crystal, space group, system, theory, remark, result
the gas-phase dissociation NbOF → NbO + F, -, -, r2SCAN-D4//ωB97X-D3(BJ), not checked against measurements, ΔE_diss(0 K) 5.85 eV
aqueous reaction in which the HO2⁻ anion oxidizes the germanium–tin bond of the GeSn model cluster GeH3-SnH3, -, "3 further explicit waters, etchant at 1 mol/L, one-step oxidation", ωB97M-V/SMD//B3LYP-D4, this method missed its lab check; the change with temperature is unreliable, Gibbs energy of activation at 80 °C taken as the largest increase from the reactants or any preceding minimum 116.6 kJ/mol; base-10 logarithm of the per-bond Eyring rate in s⁻¹ at 80 °C and an etchant concentration of 1 mol L⁻¹ -4.4
"aqueous cleavage of the Sn-O bond of Sn(OH)3-OIn(OH)2(H2O) (a cluster model of an oxide of In, Ga, Zn or Sn, such as IGZO or ITO) by OH⁻", -, "3 further explicit waters, etchant at 1 mol/L, hydrolysis", LC-ωPBE-D3(BJ)/SMD//B3LYP-D4, "this method missed its lab check; includes the metal's uptake of water; the metal may hold too few waters; forms with a further bridge, which can be much lower, were left out", Gibbs energy change ΔG for forming the prereaction complex from the separated reactants at 25 °C -112.7 kJ/mol; Gibbs free energy of activation for Sn–O bond cleavage at 25 °C relative to the separated reactants -73.0 kJ/mol; Gibbs free energy of the product complex relative to the separated reactants at 25 °C -74.3 kJ/mol
TaSi2, P6222, Pt on Si's site, optB86b-vdW on r2SCAN geometries, not checked against measurements, "defect formation energy of dissolved Pt, chemical potentials fixed by bulk Pt and bulk Si 0.39 eV"